- wurtzite GaN (P63mc), P on N's site next to a vacancy of N, charge -1, Cs symmetry: RPBE at r²SCAN's lattice mean separation of the defect's phosphorus atom from 4 neighbouring gallium atoms 2.246 angstrom